Crystal & Space group & Case & Method & Remark & Density of states within about 0.4 eV of the Fermi level [states/eV per atom] \\
\hline
4H(a)-TaSe₂ & - & Pt_{Ta} (site 1 of 3), substitution level 1/16 & optB88-vdW & doubtful: the cells may differ in a second way, such as a distortion that only some of them made, so their differences needn't come from the stated change & 0.534 \\
W & Pm3̄n, #223 & Y_{W} (14-fold site), substitution level 1/32 & DFT-PBEsol & - & 0.506 \\
Ti₄AlSiC₂ & P6̄m2, #187 & Cᵢ×, supercell of 32 atoms & HISS & - & 0.324 \\
Sc₃P₂Bi & P6₃/mmc, #194 & Hf_{Sc} (3-fold site), substitution level 1/18 & r²SCAN+D3(BJ)+SOC & - & 0.380 \\
Hg₄Ag₅ & I4/mmm, #139 & - & OFR2 & - & 0.283 \\
SrPdSi & P2₁3, #198 & - & r²SCAN+SOC & - & 0.286 \\
TaW₇ & P4/mmm, #123 & Zr_{Ta}, substitution level 1/4 & DFT-HSE06 & - & 0.303 \\
Ba₂Ag₄Zn₃Ga & P4̄m2, #115 & - & vdW-DF2 & - & 0.532 \\